First-principles data

crystal; system; theory; mean length of the stretching bonds [Å]
alpha-cristobalite SiO₂ (101) surface carrying 4.9 × 10¹⁴ single silanols/cm²; "band of the Si-O stretch of OH bonded to Si (mixed with the bend of OH bonded to Si; motion of the slab's own bonds; 7 modes per cell) at the reacting site before the step O-SiMe3* + WF6 → O-WF5* + SiMe3F (earlier: SiMe3(NMe2) binds at O-H and loses NMe2 as HNMe2), lateral cell size 1.6 nm²"; rev-vdW-DF2; 1.645